Computed values

According to optB88-vdW, monoclinic NaFeSn2O6 (C2/c, #15) ((001) in-plane biaxial strain of +1.6%, no out-of-plane cell relaxation) (remark: not the ground state) has a magnetic moment of 0.50 μB/atom.
At the PBE+D3(BJ) level, trigonal TiTaSnS6 (P3m1, #156) (external pressure of 4 GPa) shows a lattice constant a of 3.408 Å, a lattice constant c of 16.33 Å, a density of 5.457 g/cm³ and a mean distance to the nearest neighbour of 2.463 Å.
According to LAK, cubic NiTa2 (Fm-3m, #225) (uniaxially strained by +1.6% along [001]) has a density of states within about 0.2 eV of the Fermi level of 1.160 states/eV per atom.
At the PBE level, monoclinic SnWO5 (Pm, #6) ((001)-plane biaxial strain: -1.6%) (remark: doubtful) shows a hole mass (harmonic mean over directions) of 2.132 m_e.
According to HSE06, orthorhombic stannous sulfide (Pnma, #62) has a calculated smallest direct gap of 1.418 eV. Experiment gives it a smallest direct gap of 1.3 eV (orthorhombic, bulk).
According to PBE+D3(BJ), monoclinic MoSTe (Cm, #8) (uniaxially strained by +4.5% along [001]) has a volume of 21.5 Å³/atom.
According to rev-vdW-DF2, trigonal Ge2Y2Te5 (P-3m1, #164) (uniaxially strained by -1% along [1-100]) has a volume of 30.7 Å³/atom.
At the PBEsol level, monoclinic Ni3Ag3Sn2 (Pm, #6) ((001) in-plane biaxial strain of +3%, no out-of-plane cell relaxation) shows a mean distance to the nearest neighbour of 2.633 Å, a shortest distance from Ag to its first shell of neighbours of 2.615 Å and a longest distance from Ag to its first shell of neighbours of 3.332 Å.